Simulation summary

compound & space group & method & photon energy hν at the 1 per micron onset of direct absorption [eV] & theoretical offset of the absorption onset above the band gap [eV] & photon energy hν at the 10 per micron onset of direct absorption [eV] & absorption coefficient at 589 nm from direct transitions [per μm] & ideal solar cell efficiency for a 0.5 μm thick absorber with direct absorption only [%] \\
\hline
ordered K$_{0.5}$Na$_{0.5}$Cl & R-3m & r2SCAN+rVV10 shifted to the HSE06 gap & 6.55 & 0.02 & 7.22 & 0.00 & 0.0 \\
MnMgF$_{5}$ & P2$_{1}$/c & r2SCAN+U shifted to the HSE06 gap & 4.32 & 0.12 & 6.44 & 0.00 & 0.0 \\
Ca$_{3}$Cu$_{3}$As$_{4}$O$_{16}$ & C2 & r2SCAN shifted to the HSE06 gap & 3.92 & 0.14 & 4.09 & 0.00 & 0.1 \\
hilgardite-type Ca$_{2}$B$_{5}$O$_{9}$Br & - & r2SCAN shifted to the HSE06 gap & 7.55 & 0.57 & 8.04 & 0.00 & 0.0 \\
SrB$_{5}$O$_{7}$F$_{3}$ & Cmc2$_{1}$ & r2SCAN shifted to the HSE06 gap & 9.48 & 0.86 & 9.91 & 0.00 & 0.0 \\
MnNiZnF$_{6}$ & P-31c & r2SCAN+U shifted to the HSE06 gap & 5.38 & 0.64 & 5.45 & 0.00 & 0.0 \\
ZnAg$_{2}$SrF$_{8}$ & P-1 & r2SCAN shifted to the HSE06 gap & 2.91 & 0.01 & 3.08 & 0.00 & 5.7 \\
C$_{11}$H$_{7}$ClO$_{3}$ & P-1 & r2SCAN+rVV10 shifted to the HSE06 gap & 3.14 & 0.01 & 3.17 & 0.00 & 3.2 \\
ordered Rb$_{0.5}$Na$_{0.5}$AgCl$_{2}$ & I222 & r2SCAN+rVV10 shifted to the HSE06 gap & 3.86 & 1.03 & 4.69 & 0.00 & 0.1 \\
C$_{2}$H$_{10}$Ce$_{2}$F$_{10}$N$_{2}$ & C2/c & r2SCAN+rVV10 shifted to the HSE06 gap & 4.26 & 0.02 & 4.34 & 0.00 & 0.0 \\
SnMgF$_{4}$ & C2 & r2SCAN+rVV10 shifted to the HSE06 gap & 4.49 & 0.04 & 4.54 & 0.00 & 0.0 \\
Hg2Zn2O2(SO4)2·H2O & Pbcm & r2SCAN shifted to the HSE06 gap & 4.72 & 0.74 & 5.84 & 0.00 & 0.0 \\
Ba$_{3}$Pb$_{2}$B$_{3}$O$_{9}$Br & C222$_{1}$ & r2SCAN shifted to the HSE06 gap & 4.48 & 0.22 & 4.71 & 0.00 & 0.0 \\
WP$_{3}$O$_{9}$ & Cc & r2SCAN+U shifted to the HSE06 gap & 4.84 & 1.27 & 7.24 & 0.00 & 0.0 \\
C13H10BrNO2 & P-1 & r2SCAN+rVV10 shifted to the HSE06 gap & 3.22 & 0.19 & 3.31 & 0.00 & 2.7 \\
C$_{2}$H$_{3}$KN$_{10}$O$_{3}$ & P2$_{1}$/c & r2SCAN+rVV10 shifted to the HSE06 gap & 4.38 & 0.07 & 4.40 & 0.00 & 0.0 \\